| crystal | space group | system | functional | remark | result |
|---|---|---|---|---|---|
| BaCdSe2 | Pnma | Se vacancy | the study of a defect in DD-RSH-CAM (with r2SCAN+rVV10's lattice and size correction) | - | deepest defect level from the nearest band edge (DD-RSH-CAM) 0.81 eV; DD-RSH-CAM depth of the anion-vacancy donor level below the CBM 0.81 eV |
| tetragonal Bi$_{3}$O$_{2}$Se$_{3}$ | I4/mmm | Se vacancy defect | the study of a defect in DD-RSH-CAM (with r2SCAN+rVV10's lattice and size correction) | - | deepest defect level from the nearest band edge (DD-RSH-CAM) 0.12 eV |
| greenockite (cadmium sulfide) | - | Co in an interstitial position | the study of a defect in DD-RSH-CAM (with r2SCAN+rVV10's lattice and size correction) | - | deepest defect level from the nearest band edge (DD-RSH-CAM) 0.42 eV |
| monoclinic AcSeBr | P2$_{1}$/c | Se vacancy defect | the study of a defect in DD-RSH-CAM (with r2SCAN+rVV10's lattice and size correction) | - | deepest defect level from the nearest band edge (DD-RSH-CAM) 1.99 eV; DD-RSH-CAM depth of the anion-vacancy donor level below the CBM 1.36 eV |
| orthorhombic MgSiAsP | I2$_{1}$2$_{1}$2$_{1}$ | Fe in an interstitial position | the study of a defect in DD-RSH-CAM (with r2SCAN's lattice and size correction) | - | deepest defect level from the nearest band edge (DD-RSH-CAM) 0.56 eV |
| cubic Ba$_{6}$ZrO$_{8}$ | Fm$\bar{3}$m | O vacancy defect | the study of a defect in DD-RSH-CAM (with r2SCAN's lattice and size correction) | - | deepest defect level from the nearest band edge (DD-RSH-CAM) 1.69 eV; DD-RSH-CAM depth of the anion-vacancy donor level below the CBM 0.65 eV |
| monoclinic DySCl | P2$_{1}$/c | S vacancy defect | the study of a defect in DD-RSH-CAM (with r2SCAN+rVV10's lattice and size correction) | 4f levels left out | deepest defect level from the nearest band edge (DD-RSH-CAM) 1.58 eV; DD-RSH-CAM depth of the anion-vacancy donor level below the CBM 1.11 eV |